Computed values

Formula  System  Functional  Remark  Contact hyperfine parameter for O-17 [MHz]  Principal ¹⁷O hyperfine coupling constant of smallest magnitude [MHz]  Principal ¹⁷O hyperfine coupling constant of intermediate magnitude [MHz]  Largest-magnitude principal value of the ¹⁷O hyperfine tensor [MHz]
amorphous In-Zn oxide (In:Zn = 1:3)  O atom (neighbours Zn at 1.87 Å (which has 3 O), Zn at 1.94 Å (4 O), Zn at 2.03 Å (4 O), Zn at 2.04 Å (4 O); 2.04 Å from the defect) at an O vacancy holding one H (charge 0; as H on metal; the missing O was bonded to 4 Zn; nearest metals Zn at 1.9 Å, Zn at 2.1 Å, Zn at 2.1 Å, Zn at 2.7 Å and Zn at 3.3 Å)  LAK on r2SCAN geometries  not checked against measurements; a learned potential made the glass; the structure isn't a minimum in HSE06; it may ionize in a larger cell; this form is never the stable one in HSE06  -34.9  -27.5  -27.7  -49.4
low-density a-InGaZnO4 model with ρ = 5.24 g·cm⁻³  O atom (neighbours Zn at 1.97 Å (which has 4 O), In at 2.14 Å (3 O), In at 2.19 Å (6 O), In at 2.25 Å (5 O); 2.92 Å from the defect) at an O vacancy holding one H (charge 0; as H on metal; the missing O was bonded to 2 In and 2 Zn; nearest metals Zn at 1.8 Å, Zn at 2.0 Å, Ga at 3.3 Å, In at 3.3 Å and In at 3.4 Å)  r2SCAN meta-GGA  not checked against measurements; a learned potential made the glass; it may ionize in a larger cell; this form is never the stable one in HSE06  -107  -90.0  -90.0  -141
amorphous indium gallium zinc oxide with an atomic ratio of In:Ga:Zn = 2:1:2  O atom (neighbours Zn at 1.95 Å (which has 5 O), In at 2.04 Å (5 O), In at 2.10 Å (4 O); 2.86 Å from the defect) at an O vacancy holding one H (charge 0; as H on metal; the missing O was bonded to 2 In and 1 Zn; nearest metals Zn at 1.8 Å, In at 2.2 Å, In at 2.3 Å, Zn at 2.9 Å and Ga at 3.5 Å)  HSE06 on r2SCAN geometries  not checked against measurements; a learned potential made the glass; it may ionize in a larger cell; this form is never the stable one in HSE06  -68.1  -52.9  -53.3  -98.2
amorphous indium gallium zinc oxide with an atomic ratio of In:Ga:Zn = 1:3:6  O atom (neighbours Zn at 2.03 Å (which has 4 O), Zn at 2.03 Å (4 O), In at 2.14 Å (5 O), In at 2.19 Å (4 O); 3.0 Å from the defect) at an O vacancy holding one H (charge 0; as H on metal; the missing O was bonded to 3 In and 1 Zn; nearest metals Zn at 2.3 Å, In at 2.3 Å, In at 2.3 Å, In at 2.6 Å and In at 3.0 Å)  HSE06 on r2SCAN geometries  not checked against measurements; a learned potential made the glass; it may ionize in a larger cell; this form is never the stable one in HSE06  -212  -201  -202  -234